r2SCAN run on BaCa(101) surface [P4/nmm], 8.3 Å thick finished: work function = 2.56 eV
HSE06 run on YNiGa [Pnma], (010) surface, 8.5 Å film finished: work function = 3.76 eV
BEEF-vdW run on NbPtCu(11-20) surface [P-6m2], 10.8 Å thick finished: work function = 4.84 eV
r2SCAN run on MgPt8(110) surface [I4/mmm], 11.7 Å thick finished: work function = 5.54 eV
BLYP run on WFe2Al(110) surface [P4/mmm], 4.0 Å thick (remark: doubtful) finished: work function = 3.89 eV
PBEsol run on Sc2Ti2Ge2N(100) surface [I4/mmm], 6.0 Å thick finished: work function = 3.73 eV
vdW-DF2 run on La2Rh2Pd(100) surface [Immm], 4.6 Å thick finished: work function = 3.52 eV
PBEsol run on BaPd2InAl [P4/nmm], (100) surface, 9.1 Å film finished: work function = 3.41 eV
v2-sregTM run on Y2FeC2(010) surface [C2/m], 10.0 Å thick finished: work function = 3.54 eV
HSE06 run on Pt8PdAl2 [C2/m], (001) surface, 5.9 Å film finished: work function = 4.95 eV
HSE06 run on Y2AuCuSi2 [P-6m2], (11-20) surface, 6.3 Å film (remark: doubtful: this k-mesh is coarse for a metal) finished: work function = 4.30 eV
LDA run on WRhPt(100) surface [Imm2], 4.1 Å thick finished: work function = 4.99 eV
r²SCAN+D3(BJ) run on neodymium tritelluride [Cmcm], two-dimensional crystal, 1-layer-thick film (remark: doubtful) finished: work function = 5.16 eV
HISS run on VW [Fd-3m], (110) surface, 8.7 Å film finished: work function = 5.06 eV
PBEsol+D3(BJ) run on rock-salt GaP [Fm-3m], (001) surface, 7.6 Å film finished: work function = 5.02 eV [lab value: GaP (F-43m): work function 4.8 eV]
HSE06 run on Sc2Ag2C, (11-20) film, about 10 Å thick (on the ordered crystal's own axes) (remark: doubtful: this k-mesh is coarse for a metal) finished: work function = 2.98 eV
HSE06 run on CaMgAu2(11-20) surface [R-3m], 9.3 Å thick finished: work function = 3.66 eV
HISS+SOC run on RhPt2Bi4, (001) surface slab, ca. 12 Å thick, in the ordered crystal's own setting, outermost Bi sites occupied by As finished: work function = 5.01 eV
HSE06 run on HfPd2Cu(100) surface [Pmmn], 9.1 Å thick finished: work function = 4.37 eV
PBEsol run on Ca2Pt2Cd(010) surface [Immm], 5.8 Å thick finished: work function = 3.71 eV
r2SCAN run on V5Se4(110) surface [I4/m], 13.0 Å thick finished: work function = 3.89 eV
PBEsol run on TiTa2Ru4Al, (110) film, about 9 Å thick, with Ir for the outermost Al finished: work function = 4.78 eV
PBEsol run on Y5Ir2, (001) surface slab, around 7 angstroms thick, outermost iridium swapped out for copper finished: work function = 3.27 eV
r2SCAN run on LaZrTe3(100) surface [C2/m], 12.6 Å thick finished: work function = 3.79 eV